DFT results

Crystal	System	Method	Remark	Emission width at 0 K (hole capture at charge -2) [eV]
diamond-cubic Ge	substitutional Ti atom (Ti_Ge), net spin 1 μB at charge -1 and 2 μB at charge -2, in a metastable form at charge -1	hybrid DFT (HSE06)	it has rearranged away from the named sites; a lower state was found; one charge would lose its carrier to a band; this level is far from its measurements; such values missed their lab check	0.05